crystal & space group & method & ΔE$_f$ [eV/atom] \\
\hline
CuInZrSe$_2$S & Pnma & r2SCAN+rVV10 & -1.01 \\
CsNaAgSb & P$\bar{3}$m1 & r2SCAN+rVV10 & -0.39 \\